| Compound | Symmetry | Theory | Refractive index at long wavelengths | Electronic permittivity | Refractive index at 589 nm | Birefringence at long wavelengths | Birefringence at 589 nm | Abbe number |
|---|---|---|---|---|---|---|---|---|
| rhombohedral potassium actinium oxide (KAcO2) | No. 166 | r2SCAN shifted to the HSE06 gap | 1.82 | 3.31 | 1.85 | 0.075 | 0.082 | 37 |